F₃LiSr (R3̄c) | PBE0 | net magnetization: 0.0 μ_B/atom